hydroxylated wurtzite ZnO(0001), with 5.6 bridging OH per nm², surface Zn atom (bonded to 4 O; 1.2 Å below the adsorbate-free surface's top heavy atom; one of 3 alike) beside the adsorbed product of the step O-H* + InMe2(dmp) → O-InMe(dmp)* + CH4 (dmp = 3-dimethylaminopropyl), coverage 0.92 per nm² / HSE06 ΔSCF on r²SCAN+rVV10 geometries (remark: its lab check passed, but had no case like this; the slab has an unscreened polarization field; the slab's own field lowers the top's lines by roughly 0.2 eV against the substrate's; its calibration, in a metal, may not carry over; the product may have lower forms) / binding energy Eb of the zinc 2p3/2 level with respect to the vacuum level of the surface without adsorbates (calibrated to one measured line): 1024.75 eV